r2SCAN run on Pd10SrY [Pmmm, #47] finished: electron occupation of the 4d subshell per yttrium atom = 1.7, occupied Y 4d band center relative to the Fermi level = -2.63 eV, electron occupation of the 4d subshell per palladium atom = 9.3, occupied Pd 4d band center relative to the Fermi level = -2.60 eV
r2SCAN+U run on α-iron(II) sulphate finished: electron occupation of the 3d subshell per iron atom = 6.2, occupied Fe 3d band center relative to the valence band maximum = -3.35 eV, electron occupation of the 3p subshell per sulfur atom = 1.2, occupied S 3p band center relative to the valence band maximum = -8.05 eV, electron occupation of the 2p subshell per oxygen atom = 5.0, occupied O 2p band center relative to the valence band maximum = -4.82 eV
r2SCAN run on AuC2PTa4 [P-6m2, #187] finished: electron occupation of the 5d subshell per tantalum atom = 3.9, occupied Ta 5d band center relative to the Fermi level = -3.86 eV, electron occupation of the 5d subshell per gold atom = 9.5, occupied Au 5d band center relative to the Fermi level = -4.82 eV, electron occupation of the 2p subshell per carbon atom = 3.3, occupied C 2p band center relative to the Fermi level = -5.18 eV
r2SCAN run on ordered In0.5Ga0.5N [Pmc21, #26] finished: electron occupation of the 4p subshell per gallium atom = 1.0, occupied Ga 4p band center relative to the valence band maximum = -3.46 eV, electron occupation of the 2p subshell per nitrogen atom = 4.2, occupied N 2p band center relative to the valence band maximum = -2.60 eV